Relaxed structures from a DFT study of interstitial O at the Σ9 (221)[1-10] symmetric tilt grain boundary in diamond-cubic Si

They can include metastable forms and reference structures, such as a clean host or a free molecule. Learned potentials proposed many of the starting structures, and made any amorphous part.

A periodic cell (OSi204), relaxed in r2SCAN:
205
Lattice="11.549 0 0 0 11.549 0 0 0 31.0026" pbc="T T T"
Si 2.892 6.929 0.266
Si 6.741 6.928 0.27
Si 10.591 6.929 0.266
Si 0.967 5.617 0.688
Si 4.816 5.616 0.688
Si 8.667 5.616 0.688
Si 0.967 10.041 1.243
Si 4.816 10.041 1.244
Si 8.666 10.041 1.244
Si 2.892 8.782 1.653
Si 6.741 8.782 1.657
Si 10.591 8.782 1.653
Si 2.892 1.521 2.103
Si 6.742 1.521 2.099
Si 10.592 1.521 2.103
Si 0.967 0.315 2.704
Si 4.817 0.316 2.703
Si 8.666 0.316 2.703
Si 0.967 4.82 2.908
Si 4.816 4.819 2.908
Si 8.667 4.819 2.908
Si 2.891 3.528 3.339
Si 6.742 3.527 3.333
Si 10.592 3.528 3.339
Si 2.892 8.025 3.89
Si 6.742 8.028 3.896
Si 10.591 8.025 3.89
Si 0.967 6.724 4.314
Si 4.817 6.724 4.312
Si 8.667 6.724 4.312
Si 0.967 11.194 4.92
Si 4.816 11.197 4.919
Si 8.667 11.197 4.919
Si 2.893 9.911 5.3
Si 6.742 9.917 5.306
Si 10.591 9.911 5.3
Si 2.891 2.866 5.641
Si 6.742 2.863 5.632
Si 10.593 2.866 5.641
Si 0.968 1.606 6.199
Si 4.816 1.611 6.196
Si 8.668 1.611 6.196
Si 0.968 6.062 6.588
Si 4.817 6.062 6.585
Si 8.667 6.062 6.585
Si 2.892 4.768 7.035
Si 6.742 4.764 7.022
Si 10.593 4.768 7.035
Si 2.894 9.267 7.539
Si 6.742 9.278 7.548
Si 10.59 9.267 7.539
Si 0.968 7.991 7.947
Si 4.823 7.99 7.946
Si 8.662 7.99 7.946
Si 0.968 0.947 8.477
Si 4.815 0.952 8.472
Si 8.67 0.951 8.472
Si 2.896 11.193 8.895
Si 6.743 11.209 8.907
Si 10.589 11.193 8.896
Si 2.894 4.111 9.317
Si 6.743 4.09 9.293
Si 10.592 4.111 9.317
Si 0.968 2.853 9.875
Si 4.816 2.852 9.864
Si 8.67 2.852 9.864
Si 0.968 7.348 10.19
Si 4.839 7.328 10.183
Si 8.647 7.329 10.183
Si 6.743 6.033 10.582
Si 2.897 6.081 10.587
Si 10.589 6.081 10.588
Si 2.93 10.464 11.14
Si 10.556 10.464 11.141
Si 6.743 10.566 11.181
Si 0.969 9.23 11.598
Si 4.854 9.211 11.587
Si 8.632 9.211 11.587
Si 0.969 1.911 12.07
Si 4.806 2.211 12.166
Si 8.68 2.211 12.166
Si 2.958 0.79 12.53
Si 10.529 0.79 12.53
Si 6.743 0.934 12.593
Si 6.743 5.409 12.816
Si 2.927 5.499 12.826
Si 10.558 5.498 12.827
O 0.97 2.898 13.388
Si 4.803 4.223 13.432
Si 8.683 4.223 13.432
Si 0.969 4.513 13.621
Si 0.969 8.543 13.858
Si 4.842 8.557 13.854
Si 8.645 8.557 13.854
Si 2.919 7.324 14.286
Si 6.743 7.262 14.257
Si 10.568 7.324 14.286
Si 2.898 0.149 14.805
Si 10.588 0.149 14.805
Si 6.743 0.184 14.83
Si 0.968 10.4 15.241
Si 4.831 10.408 15.249
Si 8.655 10.408 15.249
Si 4.81 4.643 15.788
Si 8.676 4.643 15.789
Si 0.969 4.814 15.929
Si 6.743 5.946 16.198
Si 2.94 6.029 16.25
Si 10.546 6.029 16.25
Si 2.887 1.538 16.71
Si 6.743 1.538 16.748
Si 10.599 1.538 16.711
Si 0.969 2.82 17.132
Si 4.812 2.784 17.165
Si 8.674 2.784 17.166
Si 0.968 10.046 17.602
Si 4.819 10.053 17.609
Si 8.666 10.053 17.609
Si 2.888 11.266 18.189
Si 6.743 11.261 18.208
Si 10.598 11.266 18.189
Si 6.743 6.751 18.422
Si 2.918 6.782 18.465
Si 10.567 6.782 18.465
Si 0.968 8.05 18.857
Si 4.836 8.064 18.875
Si 8.649 8.064 18.875
Si 0.968 3.531 19.391
Si 4.815 3.532 19.406
Si 8.67 3.532 19.406
Si 2.892 4.838 19.823
Si 6.743 4.836 19.82
Si 10.593 4.839 19.823
Si 2.891 0.363 20.416
Si 6.742 0.364 20.43
Si 10.594 0.363 20.416
Si 0.968 1.645 20.811
Si 4.816 1.642 20.816
Si 8.669 1.642 20.816
Si 0.968 8.696 21.155
Si 4.827 8.703 21.169
Si 8.657 8.703 21.169
Si 2.893 9.952 21.705
Si 6.742 9.96 21.728
Si 10.591 9.952 21.706
Si 2.892 5.484 22.099
Si 6.742 5.484 22.096
Si 10.593 5.484 22.099
Si 0.968 6.783 22.535
Si 4.818 6.782 22.537
Si 8.666 6.782 22.537
Si 0.968 2.268 23.059
Si 4.816 2.268 23.063
Si 8.668 2.268 23.063
Si 6.742 3.55 23.458
Si 2.892 3.551 23.46
Si 10.592 3.551 23.46
Si 2.892 10.59 23.987
Si 6.742 10.595 24.003
Si 10.591 10.59 23.987
Si 0.967 0.337 24.424
Si 4.814 0.339 24.43
Si 8.669 0.339 24.43
Si 0.967 7.424 24.815
Si 4.817 7.423 24.817
Si 8.666 7.423 24.817
Si 2.892 8.679 25.373
Si 6.742 8.678 25.378
Si 10.591 8.679 25.373
Si 2.892 4.175 25.707
Si 6.742 4.175 25.704
Si 10.591 4.175 25.707
Si 0.967 5.458 26.09
Si 4.817 5.457 26.091
Si 8.666 5.457 26.091
Si 0.967 0.98 26.699
Si 4.815 0.982 26.703
Si 8.668 0.982 26.703
Si 2.89 2.283 27.118
Si 6.741 2.283 27.116
Si 10.592 2.283 27.118
Si 2.892 9.323 27.677
Si 6.741 9.323 27.681
Si 10.591 9.323 27.677
Si 0.967 10.617 28.101
Si 4.816 10.617 28.102
Si 8.667 10.617 28.102
Si 0.967 6.108 28.31
Si 4.817 6.107 28.311
Si 8.666 6.108 28.311
Si 2.892 7.312 28.913
Si 6.741 7.312 28.916
Si 10.591 7.312 28.913
Si 2.891 3.017 29.361
Si 6.741 3.017 29.359
Si 10.591 3.017 29.36
Si 0.967 4.278 29.765
Si 4.816 4.277 29.765
Si 8.666 4.277 29.765
Si 0.967 11.395 30.326
Si 4.816 11.395 30.327
Si 8.667 11.394 30.327
Si 2.892 1.159 30.747
Si 6.741 1.157 30.745
Si 10.591 1.159 30.747
